Computed values

At the DFT (PBEsol) level, Li3BaSr2P3 in R32 shows a harmonic mean of the directional hole effective masses of 0.200 mₑ, a VRH shear modulus G of 28.73 GPa, an aggregate Young's modulus Y (VRH) of 70.72 GPa, a highest Γ-point phonon frequency of the simulation cell of 418.8 cm-1, an alloy formation enthalpy from the P-6m2 parent compounds LiSrP and LiBaP of 6.369 meV per atom and a Hill-averaged Poisson ratio of 0.231.